Calculated properties

Calculations on ordered Sc0.6Ga0.4N (C2/m, monoclinic) (biaxial ε∥ = -2.25%, (001) plane) with PBE yield a calculated lowest direct bandgap of 1.454 eV.
Calculations on NaAsNBr (R3m, rhombohedral) (with the lattice vectors of NaAsNCl) with r2SCAN yield a calculated lowest direct bandgap of 1.820 eV.